| compound | system | functional | average distance between the defect Si atom and 6 neighboring O atoms [angstrom] |
|---|---|---|---|
| rhombohedral perovskite LaAlO$_{3}$ | ($\mathrm{Ca_{La}}$–$\mathrm{Si_{Al}}$) defect complex, charge state 0, C1 symmetry | RPBE at r²SCAN's lattice | 1.820 |